DFT (r2SCAN) gives the barium silver gold antimonide BaAg2Au2Sb2 (R-3m, #166) a ρ of 9.57 g/cm³, a cohesive energy of the solid of 3.16 eV per atom and an electronic density of states at the Fermi level N(EF) of 0.156 per eV per atom.
Boltzmann equation in PET-MAD, on a structure that the potential relaxed and DFT didn't predicts that calcium bromide chloride (Pnma, #62) (temperature: 300) has a Tr(κL)/3 at 300 K (BTE, ML interatomic potential) of 1.12 W/m-K, a maximum directional lattice thermal conductivity κ_lat at T = 300 K (BTE with MLIP force constants) of 1.42 W/m-K, a phonon thermal conductivity κph in the direction where it is lowest, from the Boltzmann equation with an ML potential at 300 K of 0.88 W/m-K, a κph anisotropy ratio (max/min, 300 K, MLFF + BTE) of 1.62, a mean lattice contribution to the thermal conductivity at 300 K with all elements monoisotopic (Boltzmann equation, machine-learnt potential) of 1.12 W/m-K and an avg. phonon linewidth/frequency (300 K, BTE, ML potential) of 6.0 %.